DFT results

Task: estimate the HSE06 on r2SCAN geometries result for a Ga atom (bonded to 4 O; 3.91 Å from the defect) at an O vacancy (charge +2; the missing O was bonded to 1 In, 1 Ga and 1 Zn; nearest metals In at 2.1 Å, Zn at 2.3 Å, Ga at 2.6 Å, Ga at 3.7 Å and Ga at 3.9 Å) in amorphous mixed oxide of indium, gallium and zinc in the atomic proportions 1:2:1 (remark: such values missed their lab check; a learned potential made the glass).
Answer: quadrupole coupling C_Q of ⁷¹Ga -14.0 MHz